Computed values

DFT (LDA) predicts that Pb3Si (Pmma, #51) (remark: without LO-TO splitting) has a highest phonon wavenumber at q = 0 (without LO–TO splitting) of 296 cm^-1.
DFT-r2SCAN gives RbTl2NbSe4 (I-42m, #121) (under 3 GPa pressure) a V/N of 29.3 Å³/atom.
DFT-PBEsol predicts that AgCuMgSnTe4 (I-4) (+2% uniaxial strain along [001], other dimensions held) has a strain energy Es of 2.153 meV/atom and a σ (uniaxial, tension positive) of 1.111 GPa.
HSE06+D3(BJ) gives CuC2N2Se2 (P-1, #2) (at the lattice parameters of CuC2N2S2) a maximum site-projected spin moment of 0.594 μ_B.